DFT results

α-cristobalite SiO2(101) with 4.9 single silanols per nm², reaction O-AlCl2* + H2O + H2O → O-AlCl(OH)* + HCl + H2O (co-reactant's ligand exchange; following O-H* + AlCl3 → O-AlCl2* + HCl; the grafted Al is bonded to one O and one OH of the surface), 1.63 nm² cell by r2SCAN+rVV10 → zero-point correction to the co-adsorption energy of both molecules before reaction 0.20 eV, difference in zero-point energy between the separated products and the separated reactants (products minus reactants) -0.06 eV
Si(100)-(2×1), with one H on each dimer atom, etch step (*Si)2(*SiH)Si(OH) + H2O(g) + NH3(g) → (*Si)(*SiH)Si(OH)2 + *SiH + NH3(g) (H2O breaking the Si-Si back bond, with NH3 as the proton's relay), 1.18 nm² cell by r2SCAN+rVV10 → E<sub>coads</sub>(with ZPE) − E<sub>coads</sub>(without ZPE) for both molecules before reaction 0.16 eV, zero-point correction ΔE<sub>ZPE</sub> to the energy of reaction from isolated reactants to isolated products 0.01 eV